Calculated properties

Formula  Symmetry  Method  Hole mass (in the ab plane) [m_e]  Hole mass (along c) [m_e]
GaInSrF6  P312  r²SCAN  1.9  2.1